Computed values

magnesium disulfate (1 0 1) surface [P1̄, No. 2], top layer 2 O, then SO₂, from the bulk band edges | r2SCAN | electron affinity (EA) 2.67 eV
monoclinic zirconium(IV) oxide, La incorporated on the Zr sublattice paired with Si incorporated on the Zr sublattice | HSE06 (remark: the host may rearrange around La_Zr–Si_Zr(+1); the host may rearrange around La_Zr–Si_Zr(+2)) | (2+/+) charge transition level above the VBM 0.32 eV | (2+/+) charge transition level below the CBM 4.89 eV
Aurivillius-phase W₂Bi₂O₉ [Pbcn, No. 60], O self-interstitial | r2SCAN with HSE06 band edges (remark: further charges may be stable) | zero-phonon transition energy for hole capture by the q = -2 defect 2.02 eV | lattice reorganization energy λ (h⁺ capture, initial q = -2) 1.13 eV | mean phonon energy of the q → q + 1 hole-capture transition with q = -2 47 meV | lower bound on the HR factor for hole capture at charge -2 24.0 | classical energy barrier for hole capture by multiphonon emission at charge -2 0.18 eV | emission peak energy for radiative hole capture in charge state -2 0.89 eV
chalcopyrite silver indium disulfide [I4̄2d, No. 122], In on the S site | HSE06 (remark: further charges may be stable) | (3+/+) charge transition level above the VBM 0.37 eV | (3+/+) charge transition level below the CBM 1.15 eV | (+/0) charge transition level above the VBM 1.24 eV | (+/0) charge transition level below the CBM 0.29 eV
SrSnV2O8 [C2/c], Sn on Sr's site | r2SCAN with HSE06 band edges (remark: further charges may be stable) | (2+/0) charge transition level above the VBM 2.43 eV | (2+/0) charge transition level below the CBM 2.42 eV
Sn₇Ir₃ [Im3̄m, No. 229], neutral Sn monovacancy, 16f (0.16, 0.16, 0.16), under tin-rich growth conditions | r2SCAN | defect formation energy without geometry optimisation 1.88 eV | variation of the total magnetic moment 0.0 μB
V₂LuO₆ (0 0 1) surface [P1̄, No. 2], top layer O, then O and V, from the bulk band edges | r2SCAN+U | E_vac − E_VBM 5.79 eV
Pr(HPO3)(H2PO2)·2H2O [P212121], (010) surface, ending in HO over H | r2SCAN+rVV10 | specific surface energy 0.47 J/m^2
C12H9Ag3As2N2O12 [P-1] | r2SCAN+rVV10 | enthalpy of formation -0.37 eV/atom
Na2PdF4 [P21/c], (001) surface, ending in F over Na, from the bulk band edges | r2SCAN | electron affinity (EA) 3.50 eV
pabstite (SnBaSi₃O₉), Tm incorporated on the Ba sublattice | HSE06 (remark: 4f levels left out) | (+/−) charge transition level above the VBM 4.33 eV | (+/−) charge transition level below the CBM 1.47 eV
AlIn₂As₃ [I4̄m2, No. 119], Sn incorporated on the In sublattice, Δμ at the growth limit of lowest defect ΔHf | r2SCAN+rVV10 with HSE06 band edges | defect formation energy ΔHD,q (q = +1, EF = EV) -0.56 eV | defect formation energy ΔHD,q (q = 0, EF = EV) 0.56 eV
Co2Fe0.25Hf0.75Al [Fm-3m], random alloy | r2SCAN | energy of mixing 39.6 meV/atom | mixing enthalpy interaction parameter 0.845 eV per shared site | net spin moment ms 0.50 μB per atom | density 9.35 g/cm^3 | V/V_Vegard − 1 -0.6 %
Ge5Te4Se [C2/m], (31-2) surface, ending in Ge5Te4Se over Ge5Te4Se, from the bulk band edges | r2SCAN+rVV10 | electron affinity (EA) 3.94 eV
PbNa₂I₄ [Cmmm, No. 65], I monovacancy, at (x, y, z) = (0.24, 0, 0), Wyckoff 4g | r2SCAN+rVV10 with HSE06 band edges (remark: further charges may be stable) | (+/0) charge transition level above the VBM 2.14 eV | (+/0) charge transition level below the CBM 1.42 eV | (0/−) charge transition level above the VBM 2.48 eV | (0/−) charge transition level below the CBM 1.08 eV
CuC₃N₇H₄ [P1̄, No. 2] | r2SCAN+rVV10 | bulk interlayer spacing 7.08 angstrom | min. interlayer contact length 2.46 angstrom
ilmenite-type CuVO3 [R-3], (0001) surface, ending in Cu over 3 O, from the bulk band edges | HSE06 | electron affinity (EA) 4.00 eV
InScO₃ (1 2 1) surface [Pnma, No. 62], top layer O, then 3 O | r2SCAN | outward relaxation of surface O atoms relative to the slab center -0.11 angstrom
NZP-type calcium zirconium phosphate (011̄2) surface, top layer P, then O, from the bulk band edges | HSE06 | E_vac − E_VBM 9.68 eV
m-hafnium(IV) oxide (1 1 1̄) surface, top layer O, then O and O | r2SCAN | offset of occupied surface levels above the VB edge 0.39 eV | azimuthally averaged tensile surface stress 3.3 N/m
wurtzite magnesium telluride (112̄0) surface, top layer MgTe, then MgTe, from the bulk band edges | r2SCAN+rVV10 | E_vac − E_VBM 6.15 eV
MgB12C2 [Imma], (010) surface, ending in half a plane of Mg over BC, from the bulk band edges | HSE06 | E_vac − E_VBM 5.62 eV
Mo₃Zn₂O₈ (101̄0) surface [P6₃mc, No. 186], top layer half a plane of O, then O, from the bulk band edges | HSE06 | electron affinity (EA) 3.43 eV [expt.: Mo3Zn2O8 (P63mc): electron affinity = 4.4 eV (polycrystalline film, from UPS valence band edge and optical gap)]
OsK₂COBr₅ (1 0 0) surface [Pnma, No. 62], top layer O, then Br, C and OsBr₂ | r2SCAN+rVV10 | local magnetic moment of the topmost Os atoms 0.43 μB